{"compound": "hydrogenated a-C containing 36 atom % H (C96H54 supercell)", "system": "reaction C-C + HBr → C-Br + H-C of one molecule with one C-C bond, at one 1.58 Å bond picked for a low transition state, with the attacked C bonded to 4 C, and the leaving C to 1 H and 2 C at angles of 110° and 125° to the bond, in the product", "method": "r²SCAN+rVV10", "remark": "the glass is a bond-switching model", "distance from the attacked C to the leaving C [Å]": 2.82, "distance from the attacked C to the molecule's Br [Å]": 2.16, "distance from the molecule's Br to the transferred H [Å]": 2.66, "distance from the leaving C to the transferred H [Å]": 1.08}